First-principles data

Crystal; Space group; Functional; Result
KMnVCl6; P312, #149; r2SCAN+U+rVV10 shifted to the HSE06 gap; "refractive index at long wavelengths 1.75; electronic permittivity 3.05; refractive index at 589 nm 1.80; birefringence at long wavelengths 0.044; birefringence at 589 nm 0.068; onset of direct absorption at 1 per μm 2.66 eV"
Cs2CuAuH6; I4/mmm, #139; DFT-HSE06; theoretical band gap 3.02 eV
Ba4B11O20F; Cmc21, #36; DFT-r2SCAN; "nearest neighbours (B–O) 1.34 Å; nearest neighbours (Ba–F) 2.56 Å; nearest neighbours (Ba–O) 2.64 Å"
NaPu2F9; Cc, #9; r2SCAN+U; "theoretical least direct gap 2.46 eV; theoretical band gap with spin-orbit coupling 2.35 eV"
Ba2Ag5In3; Ibam, #72; DFT-r2SCAN; "mean Bader basin volume (Ba) 28.4 Å³; mean Bader basin volume (Ag) 25.8 Å³; mean Bader basin volume (In) 25.9 Å³"
MgPt2Sn2; C2/m, #12; DFT-r2SCAN; states at the Fermi level 0.25 per eV per atom
SmPS4; I41/acd; DFT-r2SCAN; "mean Bader charge (Sm) 2.01 e; mean Bader charge (P) 1.66 e; mean Bader charge (S) -0.92 e"
PtSiSb; Pbca, #61; DFT-r2SCAN; electron effective mass 0.65 m_e
C12H12AuClF6N3P; P-1; r2SCAN+rVV10; theoretical band gap 2.16 eV
C14H12BrNO; P-1, #2; r2SCAN+rVV10; bulk modulus 13 GPa
K2BH4; P21/m, #11; r2SCAN+rVV10; "nearest neighbours (B–H) 1.22 Å; nearest neighbours (K–H) 2.70 Å"
Hf4CoAg; P4/mmm, #123; DFT-r2SCAN; states at Fermi level with spin-orbit coupling 0.58 per eV per atom
Mg14CoBi; P-6m2, #187; DFT-r2SCAN; "log moment slope with log volume 0.36; hydrostatic bulk modulus 42.2 GPa"
WMnPt6; P4/mmm, #123; DFT-r2SCAN; "states at Fermi level with spin-orbit coupling 0.45 per eV per atom; cohesive energy with spin-orbit coupling 5.59 eV/atom"
LaRh3GaB; Cmcm, #63; DFT-r2SCAN; "mean Bader charge (La) 1.60 e; mean Bader charge (Rh) -0.66 e; mean Bader charge (Ga) 0.22 e; mean Bader charge (B) 0.16 e"
TiCuSb; I4/mmm, #139; DFT-r2SCAN; "electrons per atom (filled shells, Sb 5p) 3.8; band centre from the Fermi level (filled shells, Sb 5p) -4.31 eV"